Simulation summary

DFT-r2SCAN gives an In atom (with a share of the trapped electrons; neighbours O at 2.02, 2.09 and 2.29 Å; nearest metal Zn at 2.68 Å; 1.43 Å from the defect) at an O vacancy (charge 0; the missing O was bonded to 1 In and 3 Zn; nearest metals In at 1.4 Å, Zn at 1.7 Å, Zn at 2.1 Å, Zn at 2.4 Å and Ga at 3.7 Å) in a-InGaZnO4 obtained at a quenching rate of 270 K ps⁻¹ (remark: not checked against measurements; a learned potential made the glass; with the core hole its sign may differ) an initial-state In 1s binding-energy shift (relative to its element's mean in the defect-free film) of 0.75 eV and an initial-state In 1s binding-energy shift (relative to the same atom without the defect) of 0.65 eV.